Calculated properties

PBEsol on HSE06 geometries predicts that interstitial O in alpha-Al2O3 [R-3c] (charge -1, spin 1/2, about C2 symmetry, nucleus: Al with 6 O at 1.86 to 2.03 Å, 2.48 Å from the atom with the most spin, mean of 2 alike) (remark: this charge is never the stable one) has a ²⁷Al nuclear quadrupole coupling constant (NQCC) of 5.22 MHz and a site spin magnetisation (Voronoi-cell integration) of 0.003 electrons.
HSE06 predicts that antisite N on the Al sublattice in w-AlN (charge -2, spin 1, about Cs symmetry, nucleus: Al with 4 N at 1.86 to 1.93 Å, 2.41 Å from the atom with the most spin, mean of 2 alike) has a ²⁷Al nuclear quadrupole coupling constant (NQCC) of 8.55 MHz, an asymmetry parameter η of 0.30, a site spin magnetisation (Voronoi-cell integration) of 0.030 electrons, a l = 0 projected spin population in the atom's PAW sphere of 0.005 electrons, a p contribution to the site's PAW-sphere spin magnetisation of 0.007 electrons and a d-projected spin magnetization within the atom's PAW sphere of 0.008 electrons.